compound & symmetry & case & functional & remark & result \\
\hline
rutile GeO$_2$ & - & aluminum replacing germanium complexed with nitrogen replacing oxygen, charge +4, C1 symmetry, local vibrational mode: the 3rd highest of 4 found about its light atoms, mainly a stretch of O-Al & DFT (r2SCAN) & the defect has a further local mode, which wasn't calculated; further local modes may be missing & share of the mode's kinetic energy (on an O 1.70 Å from the defect's Al) 0.54; share of the mode's kinetic energy (on the defect's Al) 0.26; share of the mode's kinetic energy (on a nearby O) 0.10; angle of the motion from the c axis (for the defect's Al) 89 degrees \\
amorphous In-Ga-Zn oxide (In:Ga:Zn = 3:2:1) & - & Zn atom (bonded to 5 O; 2.46 Å from the defect) at interstitial H (charge +1; as a hydroxyl; nearest metals Ga at 2.2 Å, Ga at 2.4 Å, Zn at 2.5 Å, In at 3.0 Å and In at 3.0 Å) & DFT (r2SCAN) & not checked against measurements; a learned potential made the glass; without the cell's charged background, about 0.2 eV higher per unit of positive charge; with the core hole its sign may differ & initial-state Zn 1s binding-energy shift (relative to its element's mean in the defect-free film) -0.04 eV; initial-state Zn 1s binding-energy shift (relative to the same atom without the defect) 0.12 eV \\
benzene adsorbed on bare monoclinic HfO2(-111) & - & intact molecule, surface coverage 0.76 nm^-2 & ωB97M-V//r2SCAN+rVV10 & - & adsorption energy (negative if bound) -1.02 eV \\
Zn at the Mo(110)/Ru(0001) coincidence interface & - & most favourable solute site, one atom per 1.05 nm² of interface, 15:16 surface-cell matching, twisted by 24.7°, Ru lattice strained 3% and 0.9% & DFT (r2SCAN) & an idealized interface, with no sites tried inside the Ru & shortest Zn-Ru distance from the solute 2.51 Å; shortest Zn-Mo distance from the solute 2.63 Å; Bader charge of the Zn solute -0.14 e; Voronoi volume of the Zn solute 15.9 Å³ \\
Si$_2$H$_6$/β-Si$_3$N$_4$(0001) adsorption system, bare surface & - & coverage 0.67 per nm², reacted: split into SiH2 (on N and Si), H (on Si) and SiH3 (on N and Si), 1 Si-H and 1 Si-Si bonds opened & RPBE-D3//r2SCAN+rVV10 & not checked against measurements; the surface is metastable, as it has a lower form; other products may be lower & reactive adsorption energy from the gas (negative if exothermic) -6.09 eV \\
solid Sc(C5HMe4)3 (C5HMe4 has SMILES Cc1c(C)c(C)[cH-]c1C) & - & R$\bar{3}$ molecular solid, 2 f.u. in each primitive cell, hypothetical packing borrowed from the analogous lutetium compound & rev-vdW-DF2 & this method missed its lab check on differences between like compounds; melting and decomposition are ignored; this method overstates metal-organics' vapor pressures, on average over tenfold; this functional's sublimation energies depend on the pseudopotentials & log10 of the vapor pressure in Pa (25 °C) -8.1; log10 of the vapor pressure in Pa (175 °C) 0.4; log10 of the vapor pressure in Pa (225 °C) 2.1; log10 of the vapor pressure in Pa (275 °C) 3.4; sublimation temperature at a vapor pressure of 1 Torr 500 K \\
α-Al$_2$O$_3$ & - & rhenium replacing aluminum, M$_{tot}$ = 0 μ_B at q = +4, M$_{tot}$ = 1 μ_B at q = +3 & HISS & an unsure charge correction; this method missed its lab check & transition level above valence band (+4/+3) 0.77 eV; transition level below conduction band (+4/+3) 8.67 eV \\
interstitial H near the interface of amorphous La2O3 on amorphous SiO2 & - & 2.4 Å into the amorphous SiO2 from interface 1, bonded to 1 O at charge +1, bonded to 1 Si at charge -1 & HISS & one site in one model; includes a wider rearrangement of the stack; not converged with the cell's size; the same calculation in HSE06 missed its lab check & transition level above valence band of amorphous La2O3 (+1/-1) 3.15 eV \\
extra O atom at the dangling bond of a C atom bound to three Si atoms near the interface of SiO$_2$ on the (0001) and (000-1) faces of 4H-SiC & - & d = 0.9 Å into 4H-SiC, interface 2: SiO$_2$/C-face 4H-SiC(000$\bar{1}$) & hybrid DFT (HSE06) & one site in one model; this method missed its lab check & isotropic O-17 hyperfine coupling of the atom with the most spin (charge state 0) -43.6 MHz \\
amorphous gallium zinc oxide with an atomic Ga:Zn ratio of 1:1 & - & O atom (bonded to 2 Ga and 1 Zn; 2.28 Å from the defect) at an O vacancy with one H 2.2 Å away (charge -1; as H on metal; the missing O was bonded to 1 Ga and 3 Zn; the metals nearest to the vacant site are Zn at 1.5 Å, Zn at 1.9 Å, Zn at 2.1 Å, Ga at 2.3 Å and Ga at 3.4 Å) & DFT (r2SCAN) & not checked against measurements; a learned potential made the glass; the structure isn't a minimum in HSE06; metals trap two of the electrons; without the cell's charged background, about 0.2 eV higher per unit of positive charge; with the core hole its sign may differ & initial-state O 1s binding-energy shift (relative to its element's mean in the defect-free film) 0.10 eV; initial-state O 1s binding-energy shift (relative to the same atom without the defect) 0.63 eV \\
Al$_3$Pd$_2$ & P$\bar{3}$m1 & isolated [0001] nanowire with a diameter of 0.82 nm, made, 17 atoms/cell, cell formula Al$_{10}$Pd$_7$, 300 K, I ∥ wire axis & DFT (r2SCAN) & not checked against measurements & ballistic conductance 4.03 G₀; ballistic conductance per cross-sectional area 0.597 ×10¹⁵ S/m²; ratio to the bulk's ballistic conductance per area 1.37; ratio to the bulk's conductivity (at the same constant relaxation time) 0.999 \\
hydrogenated amorphous silicon, with 10% H (modelled as H12Si108) & - & reaction Si-Si + H2S → Si-SH + H-Si of one molecule with one Si-Si bond, at one 2.41 Å bond picked as typical, with the attacked Si bonded to 4 Si, and the leaving Si to 4 Si at angles of 90°, 107° and 118° to the bond & transition-state theory on r2SCAN+rVV10 & not checked against measurements; a learned potential made the glass; some cells of the glass have a lower form; no tunnelling or back reaction & log10 of the rate per bond in s⁻¹ (in equilibrium with the gas at 1 bar, 400 °C) -6.6; log10 of the rate per bond in s⁻¹ (in equilibrium with the gas at 1 bar, 900 °C) -1.4 \\
amorphous multicomponent oxide with In, Ga and Zn cations in a mole ratio of 1:4:1 & - & O atom (bonded to 3 Ga; 3.72 Å from the defect) at interstitial H (charge -1; as a hydroxyl; nearest metals Zn at 2.3 Å, Ga at 2.3 Å, In at 2.5 Å, Ga at 2.8 Å and Ga at 3.0 Å) & LAK on r2SCAN geometries & such values missed their lab check; a learned potential made the glass; metals trap two of the electrons, and in HSE06 such forms are almost never as stable as charge +1 & quadrupole coupling C_Q of ¹⁷O 3.66 MHz \\
amorphous In$_2$O$_3$ & - & mean spectrum of 8 random O atoms, defect-free, melt-quenched sample 5, broadened by 1 eV, energy scale aligned to the experimental peak of ZnO & r2SCAN with a full core hole & such values missed their lab check; a learned potential made the glass & onset of the O K-edge absorption (where the cross-section reaches 0.25 Mb) 531.42 eV; centroid of the O K-edge absorption (over 528 to 548 eV) 538.19 eV; peak energy of the O K-edge absorption (1st of 2 peaks) 533.3 eV; peak energy of the O K-edge absorption (2nd of 2 peaks) 539.4 eV \\
stepped Mo(110) with a single Mo adatom and a close-packed step having Co at every second edge position & - & - & r2SCAN+rVV10 & this method missed its lab check on barriers; the added element's arrangement is assumed & barrier for descending the step by a hop, from its upper edge 1.133 eV; Ehrlich-Schwoebel barrier by a hop (descent saddle less terrace saddle) 1.069 eV \\
Y-doped wurtzite Al$_{0.67}$Sc$_{0.33}$N with Y on 16.7% of cation sites & - & (0001)-oriented film at -3% epitaxial strain, biaxial, one Al$_{24}$Sc$_{16}$Y$_8$N$_{48}$ special quasirandom structure, uniform switching through the hexagonal layered (h-BN-type) phase & DFT (r2SCAN) & not checked against measurements & switching barrier 351.0 meV per formula unit; energy of the reversed state relative to the start, with the dopants left in place -0.6 meV per formula unit \\